Calculated properties

HSE06 hybrid DFT run on monoclinic La₂Fe₂P₂N (#12), (110) surface plane, t_film = 10.4 Å finished: work function = 1.93 eV
r2SCAN-L run on 1T-TaS₂, Ti_{Ta}, 1/9 substitution (remark: doubtful: it includes the strain energy of another functional's geometry) finished: substitution energy = -1.11 eV
DFT (PBEsol) run on tetragonal AgZnPS₄ (#82) finished: elastic constant C13 = 37.23 GPa, elastic constant C33 = 60.84 GPa, elastic constant C44 = 23.76 GPa, Poisson's ratio (Hill average) = 0.312, longitudinal speed of sound in a polycrystal = 4.168 km/s, transverse speed of sound in a polycrystal = 2.181 km/s
DFT (PBEsol) run on WN (P63mc), In substituting for W (site 2 of 2), 1 in 16 finished: density of states within about 0.4 eV of the Fermi level = 0.406 states/eV per atom
optB88-vdW run on YScAu2Ga2 (P-3m1), (11-20) surface, 4.4 Å film (remark: doubtful: it includes the strain energy of another functional's geometry) finished: surface energy = 1.38 J/m²
DFT (PBEsol) run on coloradoite (HgTe), Ni_{Hg}, 1/16 substitution (remark: doubtful: the moment doesn't fit the electron count, so bands are partly filled on this k-mesh) finished: net spin moment of the cell = 0.963 μB, largest spin moment on one atom = 0.470 μB
MS-PBEl run on rhombohedral LaCo (#166), Ni_{Co}, 1/14 substitution finished: density of states within about 0.4 eV of the Fermi level = 1.343 states/eV per atom
r2SCAN+D4 run on monoclinic Ca₄LuB₃O₁₀ (#8), Va_{O}⁰ (site 4 of 6), 36-atom supercell, elemental reference states finished: formation energy = 6.68 eV
r2SCAN meta-GGA run on rhombohedral CsAuF₆ (#148), (112̄0) surface plane, t_film = 11.9 Å finished: surface energy = 0.10 J/m²
MACE-MPA-0 (machine-learned potential) run on orthorhombic Si₁₁C (#25), Va_{Si}⁰ (site 3 of 7), 48-atom cell, Si-rich growth conditions (remark: doubtful) finished: formation energy = 1.80 eV
DFT-LDA run on MoSi2-type Au2Al (I4/mmm), Mg substituting for Al, 1 in 9 (remark: doubtful: it includes the strain energy of another functional's geometry) finished: substitution energy = -0.41 eV
BEEF-vdW run on rhombohedral Cd₃Hg₂SeTe₄ (#160), (112̄0) surface plane, t_film = 6.8 Å (remark: doubtful: it includes the strain energy of another functional's geometry) finished: surface energy = 0.22 J/m²
r2SCAN meta-GGA run on IrNi2Sb6 (P-31m), (11-20) surface, 6.6 Å film finished: density of states within about 0.2 eV of the Fermi level = 0.580 states/eV per atom
HSE06 hybrid DFT run on Ti2WGe2 (P4/mbm), neutral H interstitial, 30-atom cell, from the pure elements (remark: doubtful: it includes the strain energy of another functional's geometry) finished: formation energy = -0.33 eV
r2SCAN meta-GGA run on monoclinic Ba₂Bi₂O₂Te₃ (#12) finished: formation energy = -1.56 eV per atom
PBEsol+D3(BJ) run on GaAl6P2As5 (Imm2), S substituting for As (site 4 of 5), 1 in 10 finished: computed widest gap near the Fermi level = 0.990 eV, computed gap between filled and empty levels = 0.000 eV